Simulation summary

PET-OMAD-S (machine-learned potential) predicts that a two-dimensional crystal of ordered PtPdSe₂Te₁.₅S₀.₅ has an alloy formation energy referenced to the corresponding PtPdSe₂S₂ and PtPdSe₂Te₂ sheets of 5.887 meV atom⁻¹.